Calculated properties

Ga-substituted rutile TiO2 (8-f.u. supercell, 2 Ga_Ti, 1 oxygen vacancy) ((101) epilayer commensurately strained on RuO2, most stable atomic arrangement identified, sp. gr. P1, crystallographic axes of ideal rutile) was studied in r²SCAN+rVV10 (remark: not checked against measurements; for one orientation of the dopants; the film keeps a shear from its dopants' order), where its lattice parameter a equals 4.600 Å, its b-axis lattice constant equals 4.467 Å and its c lattice parameter equals 2.988 Å.
Li-P codoped zincblende AlN with 12.5% and 12.5% of the cations replaced, respectively (fully relaxed, single Al36Li6P6N48 SQS) was studied in r²SCAN+rVV10 (remark: not checked against measurements), where its lattice parameter a equals 4.339 Å.
zinc blende GaN with Ca on 12.5% of the cation sites and Ge on 12.5% of the cation sites (stress-free, one quasi-random Ga36Ca6Ge6N48 cell) was studied in LDA (remark: not checked against measurements), where its lattice parameter a equals 4.535 Å.
Within PBEsol, polar orthorhombic (Pca21) Hf0.5Zr0.5O2 with Si on 6.25% of the cation sites and Ce on 6.25% of the cation sites (stress-free, one quasi-random Hf14Zr14Si2Ce2O64 cell) (remark: not checked against measurements) is found to have a lattice parameter a of 5.281 Å, a b lattice parameter of 5.055 Å and a c-axis lattice constant of 5.065 Å.
Within LDA, zinc blende Zn0.67Mg0.33O with Se on 4.17% of the anion sites (stress-free, one quasi-random Zn32Mg16O46Se2 cell) (remark: not checked against measurements) is found to have a lattice parameter a of 4.538 Å.
Li-Hf codoped zincblende GaN with 8.33% and 16.7% of the cations replaced, respectively (fully relaxed, single Ga36Hf8Li4N48 SQS) was studied in r²SCAN+rVV10 (remark: not checked against measurements), where its lattice parameter a equals 4.571 Å.
Zn0.67Mg0.33O with 8.33% cation-site Al doping compensated by 4.17% cation-site vacancies in the layered-hexagonal (h-BN-type) phase, layers held planar (fully relaxed, single Zn26Mg16Al4O48 SQS) was studied in PBEsol (remark: not checked against measurements), where its lattice parameter a equals 3.418 Å and its c-axis lattice constant equals 4.333 Å.
Within r²SCAN+rVV10, rock salt Al0.75Sc0.25N with Mg on 2.08% of the cation sites and Hf on 2.08% of the cation sites (stress-free, one quasi-random Al34Sc12HfMgN48 cell) (remark: not checked against measurements) is found to have a lattice parameter a of 4.190 Å.
Within LDA, Be-Ge codoped zincblende AlN with 16.7% and 16.7% of the cations replaced, respectively (fully relaxed, single Al32Be8Ge8N48 SQS) (remark: not checked against measurements) is found to have a lattice parameter a of 4.290 Å.
perovskite-type BaZrO3 co-doped on the Zr sublattice with 1 Zn and 2 Nb per 8 formula units (stress-free P4/m structure, most stable ordering found, pseudocubic frame with a ≤ b ≤ c) was studied in LDA (remark: not checked against measurements), where its lattice parameter a equals 4.105 Å, its b-axis lattice constant equals 4.110 Å, its c lattice parameter equals 4.110 Å, its volume per f.u. equals 69.34 Å³ and its mean bridging-anion bond angle between neighbouring octahedra equals 174.3 deg.
Within r2SCAN, rock salt AlN with P on 2.08% of the anion sites (fully relaxed Al48PN47 supercell) (remark: not checked against measurements) is found to have a lattice parameter a of 4.066 Å.
layered hexagonal (held flat) Al0.67Sc0.33N with Y on 16.7% of the cation sites (clamped to the wurtzite phase's (0001) plane at +1% biaxial strain, one quasi-random Al24Sc16Y8N48 cell) was studied in PBEsol (remark: not checked against measurements), where its lattice parameter a equals 3.447 Å and its c-axis lattice constant equals 4.556 Å.